Calculated properties

[r²SCAN] amorphous In-Ga-O with In:Ga = 1:2, Ga atom (neighbours O at 1.84, 1.86, 1.88 and 1.91 Å; nearest metal In at 2.94 Å; 2.38 Å from the defect) at interstitial H (charge +1; as a hydroxyl; nearest metals Ga at 2.4 Å, Ga at 2.5 Å, In at 2.5 Å, Ga at 2.6 Å and In at 2.8 Å) (remark: such values missed their lab check; a learned potential made the glass): ⁷¹Ga QCC (C_Q) = 27.5 MHz, η (EFG) = 0.40
[r2SCAN with half a core hole] In-Ga-Zn oxide (amorphous, 2:3:1 metal atomic ratio), O atom (of a hydroxyl; neighbours In at 2.09 Å (which has 6 O), Ga at 2.15 Å (5 O), In at 2.29 Å (6 O); H at 0.978 Å; 0.98 Å from the defect) at interstitial H (charge +1; as a hydroxyl; nearest metals Ga at 2.5 Å, In at 2.6 Å, Ga at 2.7 Å, In at 2.9 Å and Ga at 2.9 Å) (remark: such values missed their lab check; a learned potential made the glass): defect-induced shift of the same atom's O K-edge onset = 1.60 eV, defect-induced shift of the same atom's O K-edge absorption centroid = 1.54 eV
[rev-vdW-DF2] bare monoclinic ZrO2(001), ordered monolayer of the alcohol C4H10O (R-OH → RO* + H*, R = butyl, H* on a surface anion) (remark: not checked against measurements; the surface may rebuild to a lower form; a small difference, which magnifies errors): reaction energy ΔEr per molecule inserted into the monolayer (from 2.48 to 3.73 molecules/nm², negative if downhill) = -2.1 eV
[rev-vdW-DF2] uncoated wurtzite-phase ZnO (10-10), ordered monolayer of the thiol C11H22S (R-SH → RS* + H*, R = undec-10-enyl, H* on a surface anion), grafting density 4.47 molecules/nm², 3 per simulation cell (remark: not checked against measurements): grafting energy per molecule from the vapour onto the ungrafted surface (favourable when negative) = -2.54 eV, grafting energy per unit area from the vapour onto the ungrafted surface (negative = favourable) = -11.4 eV/nm²
[CCSD(T)//ωB97X-D3(BJ)] gas-phase dissociative ionization e⁻ + In(NHMe)3 → In(NHMe)2 + NHMe⁺ (rearranged) + 2 e⁻ (remark: not checked against measurements): thermodynamic threshold energy at 0 K = 8.70 eV
[r2SCAN on r2SCAN+rVV10 geometries] Pca2_1 Hf0.5Zr0.5O2 (001) slab in vacuum (4 cation layers), polarization along c, alternating Hf and Zr planes, 1×2 supercell, 1 O²⁻ moved from the negative to the positive surface per 53 Å² cell (remark: not checked against measurements; it may have no barrier to the lower form; rough, as the bare film leaves this phase; only metastable): ΔE per added surface charge pair vs. the bare slab (ΔE < 0 is favorable) = 2.788 eV
[HSE06 on r2SCAN geometries] amorphous Ga-Zn oxide (Ga:Zn = 1:5), Ga atom (bonded to 4 O at 1.81 to 1.88 Å) (the lower in coupling of 2 such), defect-free, quenched sample 5 (remark: such values missed their lab check; a learned potential made the glass): ⁷¹Ga QCC (C_Q) = -13.0 MHz
[r²SCAN] tetragonal SrTiO3 (space group I4/mcm, No. 140), Pd atom occupying a Ti lattice site, M_tot = 1 μ_B at q = -1, M_tot = 2 μ_B at q = -2 (remark: depends on the cell's size; may include a distortion of the host itself; such barriers missed their lab check, and real ones can be far lower): classical electron capture barrier at charge -1 from the configuration coordinate diagram = 0.06 eV
[RPBE//rev-vdW-DF2] reaction H2* → 2 H* on Si-terminated tetragonal WSi2(112) precovered with 9.6 N per nm², 1.24 nm² surface supercell (remark: the surface itself rearranges; the layer rearranges into a lower form than its reference; the layer has a lower arrangement that the search missed; counts from the reactant's rearranged layer; the top may be too high, as its layer is in a higher form than the reactant's; may include a further rebuilding of the surface): transition-state energy relative to the adsorbed reactant = 1.56 eV
[HSE06 on r2SCAN geometries] amorphous Ga2O3, O atom (of a hydroxyl; neighbours Ga at 1.88 Å (which has 4 O), Ga at 1.93 Å (5 O); H at 0.979 Å; 0.98 Å from the defect) at an O vacancy holding two H (charge +2; as one H on metal and a hydroxyl; the missing O was bonded to 3 Ga; nearest metals Ga at 1.9 Å, Ga at 2.3 Å, Ga at 2.5 Å, Ga at 2.7 Å and Ga at 2.9 Å) (remark: such values missed their lab check; a learned potential made the glass): oxygen-17 quadrupolar coupling C_Q = 6.72 MHz, η (EFG) = 0.53
[r²SCAN] In-Ga-Zn oxide (amorphous, 2:1:3 metal atomic ratio), In atom (bonded to 5 O; 3.99 Å from the defect) at interstitial H (charge +1; as a hydroxyl; nearest metals Zn at 2.3 Å, Zn at 2.5 Å, Zn at 2.5 Å, Zn at 2.6 Å and Ga at 2.8 Å) (remark: such values missed their lab check, which had only other elements; a learned potential made the glass): ¹¹⁵In quadrupole coupling C_Q (eQV_zz/h) = 206 MHz, η (EFG) = 0.88
[r²SCAN] CoSi2 (space group Fm-3m), La on Si's site (remark: not checked against measurements): heat of solution of lanthanum (references: bulk La and bulk Si) = 3.45 eV
[r2SCAN on HSE06 geometries] w-AlN, Ir atom occupying an Al lattice site, -1 charge state, S = 3/2, near-C3v symmetry: sum of Al atomic spin populations = 0.23 electrons, sum of Ir atomic spin populations = 1.87 electrons, sum of N atomic spin populations = 0.90 electrons
[harmonic transition-state theory on optB88-vdW//rev-vdW-DF2] reaction Al(CH3)3* → Al(CH3)2* + CH3* on Al-terminated RuAl(100) precovered with 2.5 (EtCp) per nm², 1.61 nm² surface supercell (remark: the same calculation in rev-vdW-DF2 missed its lab check on clean surfaces' barriers; the barrier may be far too high, as the path may not begin at the reactant's lowest pose; the saddle has no imaginary mode on a rigid slab; the layer rearranges into a higher form than its reference, and a lower one may exist; the search may have missed a lower arrangement of the layer; any barrier to entering the layer is left out): log₁₀ of the reaction probability per gas-surface collision at 300 °C, without blocking by the layer = -8.6
[DD-PBE0 on HSE06 geometries] monoclinic HfO2 (space group P21/c, No. 14), Nb–vacancy defect pair (Nb_{Hf}–V_{O}), charge -3, spin 1, on the O site with 3 Hf at a mean 2.08 Å, about C1 symmetry, nucleus: Nb with 4 O at 2.10 to 2.24 Å and 1 Hf at 2.78 Å, part of the defect and with the most spin (remark: the ground state is unsure): net spin within the atom's Voronoi cell = 1.478 electrons
[DD-r2SCAN] diamond-cubic Ge, interstitial vanadium, most stable geometry for each charge state: minimum eigenvalue of the elastic dipole tensor P(q = +1), electron chemical potential at the VBM (positive for a defect that expands the host) = 4.9 eV, median eigenvalue of Pij for q = +1 and EF = Ev (positive = lattice expansion) = 6.1 eV, largest elastic dipole eigenvalue at charge +1, Fermi energy at the valence-band maximum (positive if the lattice expands) = 6.1 eV
[HSE] α-CaF2, interstitial S (S_{i}) diffusion, path: the lowest for long-range travel, charge +2 (remark: a rival form or path lies close; not checked against measurements): activation volume for migration (positive when the barrier increases with pressure) = 5.3 Å³, strain derivative of the migration barrier for biaxial strain in the (001) plane (tensile positive), minimum over orientations = -60 meV/%, dE_m/dε for in-plane biaxial strain, (001) plane (ε > 0 in tension, max. over orientations) = -29 meV/%, minimum strain derivative of the migration barrier over orientations, uniaxial stress along [110] (tensile strain positive) = -100 meV/%, (∂Em/∂ε)_max over orientations, uniaxial stress along [110], tension positive = 69 meV/%
[r²SCAN] diffusion of the pair of substitutional Sb and a vacancy on Si sites along the Σ5 (310)[001] symmetric tilt grain boundary in fluorite NiSi2 (remark: not checked against measurements): E_seg relative to the same defect in bulk NiSi2 (negative = bound) = -0.71 eV
[binary-encounter-Bethe (BEB) theory on G0W0 levels//ωB97X-D3(BJ)] gaseous Ir(thd)(CO), name: carbonyl(2,2,6,6-tetramethyl-3,5-heptanedionato)iridium (remark: not checked against measurements): total electron-impact ionization cross section at 8 eV = 0.164 Å², total electron-impact ionization cross section at 10 eV = 1.39 Å², total electron-impact ionization cross section at 12 eV = 3.03 Å², total electron-impact ionization cross section at 15 eV = 7.16 Å², total electron-impact ionization cross section at 20 eV = 16.5 Å², total electron-impact ionization cross section at 30 eV = 30.0 Å²
[r2SCAN-D4//ωB97X-D3(BJ)] the gas-phase dissociative electron attachment e⁻ + Te(NEt2)(OH) → Te(NEt2) + OH⁻ (remark: not checked against measurements): thermodynamic threshold energy at 0 K = 0.97 eV
[binary-encounter-Bethe (BEB) theory on Hartree-Fock orbitals with an ωB97M-V threshold] gaseous MnCp(CO)2(CNMe), name: dicarbonyl(cyclopentadienyl)(methyl isocyanide)manganese (remark: not checked against measurements; its ionization threshold is unsure): maximum total EI cross section = 25.2 Å², electron energy at the ionization cross section maximum = 86 eV
[ωB97M-V/SMD//B3LYP-D4 with no outer waters] Ce(C2O4)3(H2O)2³⁻ (aq), distorted dodecahedral, doublet, ligand bound by 6 carboxyl O; ligand, in any protonation state: oxalate: smallest Ce–O_carboxyl WBI = 0.36, max WBI(Ce–O_carboxyl) = 0.39, minimum Ce–water Wiberg bond order = 0.24, largest Wiberg index between cerium and any aqua ligand = 0.25
[r2SCAN+rVV10] ZrO2 + 3.12 at.% Ge + 3.12 at.% Ce (cation basis), orthorhombic Pbca, antipolar, fully relaxed, single Zr30GeCeO64 SQS: effective CN of O = 3.4, average bond length lav of O = 2.141 Å
[HSE06 at r2SCAN's lattice] zinc-blende InP (space group F-43m, No. 216), Mg–P defect pair (Mg_{In}–P_{In}), charge 0, C1 symmetry, local vibrational mode: the highest of 12 found about its light atoms (remark: further local modes may be missing): harmonic vibrational frequency (64-site supercell, single k-point) = 384 cm⁻¹
[r2SCAN+rVV10//rev-vdW-DF2] SiH2I_ads → SiH2_ads + I_ads on silicon-terminated Mo5Si3(110) (remark: not checked against measurements): ΔE_rxn (species adsorbed separately) = -0.43 eV
[r2SCAN+rVV10] polar Pca2₁ ZrO2 containing Ba on 6.25% of cation sites together with compensating O-site vacancies on 3.12% of O sites, (001)-oriented film at 0% epitaxial strain, biaxial, one Zr30Ba2O62 special quasirandom structure, uniform switching through the Pbcm phase, oxygen ions passing through the cation planes: VTS per cation = 34.05 Å³, calculated electronic band gap (at the transition state) = 3.83 eV
[harmonic transition-state theory on optB88-vdW//rev-vdW-DF2] the reaction Mo(CH2CHCH2)(Cp)* → Mo(Cp)* + CH2CHCH2* on Mo(111) (remark: the same calculation in rev-vdW-DF2 missed its lab check on barriers; an adsorbate's ring lies on the surface, and has nearly left its metal; the barrier may be too low, as DFT didn't follow the whole path): log10 kf(200 °C) in s⁻¹ = 10.0, log10 kf(300 °C) in s⁻¹ = 10.5, log10 kf(400 °C) in s⁻¹ = 10.9
[ωB97M-V//r2SCAN+rVV10] amorphous SiO2 with 4.1 F per nm², etch step (*O)SiF3 + H(g) → *OH + SiF3(g) (H• breaking the last Si-O back bond, from the O side; once the site has reacted with 2 HF), at a site where one Si atom starts bonded to F at 1.56, F at 1.57, F at 1.57, O at 1.60 Å, 1.45 nm² cell (remark: not checked against measurements; one patch of a glass that a learned potential made; one site of one small amorphous model; the surface is metastable, as it has a lower form): adsorption energy E_ads prior to reaction, with negative values for exothermic adsorption = 0.02 eV, reaction energy from the separated reactants to the separated products = 1.10 eV
[LAK ΔSCF on r2SCAN geometries] monoclinic HfO2(010) film contacted on both sides by W(110), O atom (bonded to 3 Hf at 2.07 to 2.16 Å; 4.0 Å from the defect's centre; 4.4 Å into the monoclinic HfO2(010) from the electrode's outer plane) at C on O's site (1.4 Å outside the electrode's outer plane) in a stack (remark: atoms' shifts narrowly missed their lab check; one small model of the interface; atoms move off their sites; the oxide's binding energies are probably too high): O 1s BE (vs. EF, calibrated to one measured line) = 530.77 eV
[HISS] missing O atom with H added, near the boundary of amorphous ZrO2 on amorphous Al2O3, distance from interface 1 into the amorphous ZrO2: 1.8 Å (remark: one site in one model; the passivant doesn't stay bonded at the defect; its depth differs with its charge; the same calculation in HSE06 missed its lab check): Et − Ev (+3/+1), a-ZrO2 = 3.47 eV
[DFT-LDA] rock-salt MgO with 1 B and 1 Li on Mg sites in a 16-formula-unit supercell, lowest-energy ordering found, stress-free Cm structure, pseudocubic setting with a ≤ b ≤ c, clamped single-domain response at 0 K (remark: the same calculation in r2SCAN+rVV10 missed its lab check; r2SCAN+rVV10 misses the rise in permittivity seen in real (Be,Mg)O films): minimum principal static relative permittivity = 9.19, middle eigenvalue of the static dielectric tensor = 9.55, static dielectric constant εs (largest principal component) = 10.0
[r2SCAN-D4/SMD//B3LYP-D4] the aqueous cleavage of the Ge-O bond of Ge(GeH3)3-OGeH3 (a cluster model of germanium's native oxide) by H3PO4, 3 further explicit waters, etchant at 1 mol/L, associative path (remark: this method missed its lab check): free energy of the pre-reaction complex with respect to the isolated reactants at 25 °C = 3.5 kJ/mol, Gibbs free energy of the first transition state (Ge-O bond formation) relative to the separated reactants at 25 °C = 63.6 kJ/mol, Gibbs free energy change for forming the intermediate adduct from the separated reactants at 25 °C = 29.7 kJ/mol, Gibbs free energy of the product complex relative to the separated reactants at 25 °C = -3.3 kJ/mol